Computed values

Compound & Space group & System & Method & Remark & Result \\
\hline
oxygen vacancy in low-density amorphous InGaZnO$_4$ (5.24 g/cm³) & - & - & HSE06 (relaxed in HSE06) + transition-state theory with r2SCAN prefactors & a learned potential made the glass; not checked against measurements & standard deviation across samples of the Arrhenius activation energy of defect diffusion, charge state +2, 100 to 400 °C 0.25 eV \\
pristine (100) facet of Cu & - & ordered monolayer of the phosphonic acid C4H11O3P (R-PO(OH)2 → RPO3* + H2, R = butyl), surface density 5.26 molecules per nm², 2 in each cell & optB88-vdW on rev-vdW-DF2 geometries & not checked against measurements & grafting energy per molecule from the vapour onto the ungrafted surface (favourable when negative) -0.86 eV \\
gaseous Hf(OMe)4(NCMe)⁻ & - & doublet, anion of: (acetonitrile)tetramethoxohafnium & ωB97X-D3(BJ) & - & center-to-ligand d$_{min}$(Hf–O) 2.004 Å; maximum Hf–O distance (central atom to ligand) 2.022 Å; d(Hf–N) 2.170 Å; narrowest N–Hf–O angle 83 degrees; largest angle subtended at Hf by N and O 124 degrees; smallest O–Hf–O bond angle 91 degrees \\
adsorbed C2 on Ru(0001) with preadsorbed O at 13.8 atoms/nm² & - & A = 1.02 nm² & RPBE//rev-vdW-DF2 & the same calculation in rev-vdW-DF2 missed its lab check on clean surfaces & formation energy relative to CH$_4$(g) and H$_2$(g) 7.60 eV; adsorption energy relative to that on the clean surface (positive = destabilized) 4.00 eV \\
wurtzite zinc oxide & P6$_3$mc, hexagonal & Zn-N pair (Zn$_\text{i}$–N$_\text{O}$), charge +2, spin 1/2, about C1 symmetry, nucleus: Zn with 4 O at 1.92 to 2.26 Å, 1 N at 2.11 Å and 5 Zn at 2.48 to 2.65 Å, part of the defect, 2.11 Å from the atom with the most spin & r2SCAN on HSE06 geometries & - & Voronoi atomic spin population ρ 0.002 electrons \\
amorphous indium gallium oxide with an atomic In:Ga ratio of 1:2 & - & O atom (bonded to 2 In and 1 Ga; 3.96 Å from the defect) at an O vacancy (charge +2; the missing O was bonded to 2 In and 1 Ga; nearest metals Ga at 2.1 Å, In at 2.4 Å, In at 2.7 Å, Ga at 3.0 Å and Ga at 3.4 Å) & HSE06 on r2SCAN geometries & such values missed their lab check; a learned potential made the glass & NQCC C_Q for ¹⁷O 3.88 MHz \\
Si$_{0.5}$Ge$_{0.5}$(100) with each Si–Ge dimer capped by OH at Si and H at Ge, alternating sides along the row & - & etch step (*Ge)(*GeH)(*Si)Si(OH) + H2O(g) + H2O(g) → (*Ge)(*GeH)Si(OH)2 + *SiH + H2O(g) (H2O breaking the Si-Si back bond, with a second H2O as the proton's relay), Si site with initial bond lengths Si–O 1.66 Å, Si–Si 2.36 Å, Si–Ge 2.40 and 2.47 Å, cleavage of the 2.36 Å bond, 1.22 nm² surface cell & r2SCAN+rVV10 & this method missed its lab check on barriers; one random arrangement of the alloy & activation barrier relative to the adsorbed reactants 1.73 eV; transition-state energy minus the sum of the isolated reactant energies 0.36 eV; reverse barrier height measured from the adsorbed product state 1.49 eV \\
gas-phase reaction In(OEt)3 + H2O → In(OH)(OEt)2 + EtOH & - & - & CCSD(T)//PBE0-D3(BJ) & not checked against measurements & reaction enthalpy at 298 K 4.0 kJ/mol \\
gas-phase reaction GeH3(hmds) → GeH2 + SiMe3(NHSiMe3) & - & hmds: bis(trimethylsilyl)amido & r2SCAN-D4//PBE0-D3(BJ) & not checked against measurements & reaction enthalpy at 298 K 165.5 kJ/mol \\
CuHf$_2$Sb$_3$ & P-4m2, tetragonal & r2SCAN-optimized geometry & PBEsol + Boltzmann transport with a constant mean free path & not checked against measurements & orbital magnetoresistance with the field perpendicular to the current (three-axis average, field × mean free path = 100 T nm) 1.4 %; orbital magnetoresistance with the field perpendicular to the current (three-axis average, field × mean free path = 1000 T nm) 47 %; relative resistivity change from orbital motion in a longitudinal magnetic field, averaged over three axes at Bℓ = 100 T nm 0.53 %; relative resistivity change from orbital motion in a longitudinal magnetic field, averaged over three axes at Bℓ = 1000 T nm 7.6 % \\
fully passivated Si(100)-2×1 with one OH on each dimer atom along one side of the row and one H on each along the other & - & band of the O-H stretch of OH bonded to Si (one mode per cell) at the reacting site after the step O-H* + HfCl4 → O-HfCl3* + HCl, simulation cell of 1.2 nm² & r2SCAN+rVV10 & the product may have lower forms & wave number (harmonic) 3788 cm⁻¹; anharmonic vibrational frequency in the Morse approximation 3598 cm⁻¹; harmonic band position after H → D exchange 2758 cm⁻¹ \\
neutral Li atom interacting with a neutral Ta atom in vacuum & - & lowest electronic state found, positive when Ta carries the partial positive charge & scalar-relativistic r2SCAN & - & μ at 0.125 Å separation 0.03 D; μ at 0.15 Å separation 0.44 D; μ at 0.2 Å separation 0.54 D; μ at 0.25 Å separation 0.70 D; μ at 0.3 Å separation 0.90 D; μ at 0.35 Å separation 1.11 D \\
W2NiP3 & C2/m & r2SCAN structure, axes b < c < a & DFT-PBEsol & - & ρλ product (constant mean free path, from the direction-averaged conductivity) 21.4 ×10⁻¹⁶ Ω m² \\
gas-phase dissociation AlMe2(OiPr) → AlMe(OiPr) + CH3 & - & - & r2SCAN-D4//ωB97X-D3(BJ) & not checked against measurements & bond dissociation energy at 0 K 3.24 eV \\
Ni-for-Si substitution at the (111) twin interface in MnP-type NiSi & - & antisite atoms at a planar density of 1 per 1.14 nm² & DFT-PBEsol & not checked against measurements; a lower, rearranged form isn't counted; the cut leaves faces that lie above the crystal's plain ones & Rice-Wang change in work of separation per antisite atom, with the antisite atom at its most stable site on either fracture surface (negative = embrittling) 0.65 eV \\
a-InGaZnO (In:Ga:Zn = 1:3:6) & - & O atom (bonded to 1 Ga and 2 Zn; 3.85 Å from the defect) at an O vacancy holding one H (charge -1; as H on metal; the missing O was bonded to 1 Ga and 3 Zn; nearest metals Zn at 1.4 Å, Zn at 1.4 Å, Zn at 1.6 Å, Zn at 3.4 Å and Zn at 3.4 Å) & LAK on r2SCAN geometries & such values missed their lab check; a learned potential made the glass; metals trap two of the electrons, and in HSE06 such forms are almost never as stable as charge +1 & NQCC C_Q for ¹⁷O 5.20 MHz \\
gas-phase reaction MoOF4 + Si(OOH)(OSiH3)3 → MoO(OOSi(OSiH3)3)F3 + HF & - & second reactant: a molecular model of a hydroperoxide; surface modeled: silica & transition-state theory with Eckart tunneling on ωB97M-V//ωB97X-D3(BJ) & not checked against measurements; another of the model's groups binds in the highest saddle, which may lie too low & log10(k$_∞$/k$_{coll}$) at 100 °C -11.3; log10(k$_∞$/k$_{coll}$) at 200 °C -10.5; log10(k$_∞$/k$_{coll}$) at 300 °C -10.0; log10(k$_∞$/k$_{coll}$) at 400 °C -9.6 \\
gas-phase dissociative electron attachment e⁻ + SnCp(OH) → SnCp⁻ (rearranged) + OH & - & - & r2SCAN-D4//ωB97X-D3(BJ) & not checked against measurements & 0 K thermochemical limit for the reaction 3.04 eV \\
a-InGaZnO (In:Ga:Zn = 4:2:3) & - & Zn atom (bonded to 4 O at 1.90 to 2.09 Å), pristine structure from quench run 3 & DFT-r2SCAN & such values missed their lab check; a learned potential made the glass & ⁶⁷Zn quadrupolar coupling constant C_Q 20.0 MHz; EFG asymmetry parameter η 0.61 \\
the aqueous equilibrium [SeO3(OH)]⁻ ⇌ [SeO4]²⁻ + H⁺ & - & - & ωB97M-V/C-PCM//B3LYP-D4 with no outer waters and a literature proton hydration energy & the same calculation in ωB97M-V/SMD missed its lab check & ionisation constant pKa at 25 °C 7.7 \\
oxygen vacancy (V_O) close to the interface between amorphous Al$_2$O$_3$ and amorphous In$_3$GaZn$_2$O$_8$ & - & z = 1.1 Å into a-In$_3$GaZn$_2$O$_8$ (z = 0 at interface 1), bonding neighbors: 1 Ga, 1 In, 1 Zn & DFT-HSE06 & one site in one model; one charge is only metastable; the glass itself may hold the carrier; includes a wider rearrangement of the stack; not converged with the cell's size; a lower structure may be missing; this method missed its lab check; includes rebonding & total mass-weighted displacement, +2/0 28.0 amu^½ Å \\
gaseous Co(CO)2(NO)(OH2)⁻ & - & doublet, in loosely held pieces, anion of: aquadicarbonyl(nitrosyl)cobalt & ωB97X-D3(BJ) & - & Co Hirshfeld charge -0.13 e; Hirshfeld atomic spin population of cobalt -0.74 \\
SiH$_3$F/PtSi(011), Si-terminated, axes b < a < c & - & - & detailed balance with unit sticking on rev-vdW-DF2 & this method missed its lab check on binding energies & log10 of the rate constant for desorption in s⁻¹ at 200 °C 12.5; log10 of the rate constant for desorption in s⁻¹ at 300 °C 12.7; log10 of the rate constant for desorption in s⁻¹ at 400 °C 12.9 \\
gas-phase electron-impact dissociative ionization RhOI$_2$ + e⁻ → RhI$_2$⁺ (rearranged) + O + 2e⁻ & - & - & ωB97M-V//ωB97X-D3(BJ) & not checked against measurements; unsure, as CCSD(T) disagrees & 0 K thermochemical limit for the reaction 11.90 eV \\
CH$_2$ on the (321) surface of molybdenum & - & - & rev-vdW-DF2 & - & minimum adsorbate–surface C–Mo distance 2.18 Å; minimum adsorbate–surface H–Mo distance 2.06 Å; maximum C–H bond distance in the adsorbate 1.15 Å \\
gaseous Ge(NCO)4 & - & name: tetrakis(isocyanato)germane & ωB97M-V//ωB97X-D3(BJ) & - & N 2p weight in the hole orbital created by vertical ionization 63 %; O 2p weight in the hole orbital created by vertical ionization 33 %; r$_{rms}$ of the orbital vacated on vertical ionisation 2.7 Å \\
AlCu & C2/m, monoclinic & vacant Al site, unit cell angle β = 125° & RPBE + transition-state theory with r2SCAN vibrations & the same calculation in r2SCAN missed its lab check on diffusion in compounds; its lowest form is Cu vacancy plus Cu on Al's site; the path runs obliquely to this direction & base-10 logarithm of the c-axis defect diffusivity in cm²/s at 300 °C -10.0 \\
an extra Rb atom in amorphous InGaZnO4 & - & charge +1, mean over cells' lowest sites & DFT-r2SCAN & this method missed its lab check; a learned potential made the glass & distance between Rb and the closest atom 2.58 Å \\
Ru2Al3 & I4/mmm & r2SCAN structure & LAK + Boltzmann transport with a constant relaxation time & the same calculation in r2SCAN missed its lab check on Hall coefficients for a constant mean free path; so anisotropic that a polycrystal's value can lie far from the mean & ordinary Hall coefficient R$_0$ at 295 K in a weak field parallel to a (negative for electron-like carriers) 3.87 ×10⁻¹⁰ m³/C; low-field ordinary Hall coeff. (295 K, B ∥ c, n-type negative) 3.12 ×10⁻¹⁰ m³/C; directional mean of the ordinary Hall coefficient for ω$_{cτ}$ ≪ 1 at 295 K (R$_H$ < 0 for electrons) 3.62 ×10⁻¹⁰ m³/C \\
Al$_2$O$_3$ glass & - & reaction Al-O + H2 → Al-H + H-O of one molecule with one Al-O bond, a single typical 1.79 Å bond between the attacked Al (bound to 5 O) and the leaving O (bound to 3 Al, angles to the bond 121° and 129°) & r2SCAN+rVV10 & this method missed its lab check on reaction energies; a learned potential made the glass; other bonds change too; the search is unsure in glasses with a metal; the attacked bond doesn't fully break & E(product) − E(empty glass) − E(free molecule) 1.97 eV \\
Hf(MeCp)2Me(OMe) adsorbed on bare Cu2O(111) & - & molecularly adsorbed at 0.81 per nm² & r2SCAN+rVV10 & at best metastable, as a reacted form is lower in r2SCAN+rVV10 & largest change in carbon-oxygen bond length on adsorption 0.037 Å \\
a-HfO$_2$ (6.7 OH/nm²) & - & reaction OH* + imidazole → N2C3H3* + H2O, 1.19 nm² periodic slab, gas held at 10 Pa & transition-state theory on ωB97M-V//r2SCAN+rVV10 & r2SCAN+rVV10 missed its lab check on sticking probabilities; one patch of a glass that a learned potential made; with estimated vibrations & log10[k(250 °C)/s⁻¹] for the adsorbed precursor state reacting 6.5 \\